[optB88-vdW//rev-vdW-DF2] HCOOH* → HCO* + OH* on Rh(100) (remark: the same calculation in rev-vdW-DF2 missed its lab check): transition-state energy relative to the adsorbed reactant = 0.30 eV, saddle-point energy with respect to the gaseous reactant = -0.53 eV